[DFT-r2SCAN] ZnP2O6 (zinc metaphosphate) (P1): density = 2.63 g/cm³, energy above competing phases = 36 meV/atom, cohesive energy = 4.99 eV/atom [expt.: ZnP2O6 (amorphous): density 2.88 g/cm³ (melt-quenched glass)]
[r2SCAN+U] MnPd2F6 (P2): formation energy = -1.92 eV per atom
[DFT-HSE06] K2MnPdF6 (P2_1/c): formation energy = -2.50 eV per atom
[DFT-r2SCAN] Cs2CrO2 (Cmcm): density = 4.78 g/cm³, cohesive energy = 3.60 eV/atom
[DFT-r2SCAN] Re3Ru2Be (P-62m): bulk modulus = 328 GPa
[r2SCAN+rVV10] Cs2SrTa2O7 (I4/mmm): volume = 15.9 Å³ per atom
[DFT-r2SCAN] TiAuAl (F-43m): volume = 18.6 Å³ per atom
[r2SCAN+rVV10] ordered HoOBr0.6Cl0.4 (C2/m): bulk modulus = 42 GPa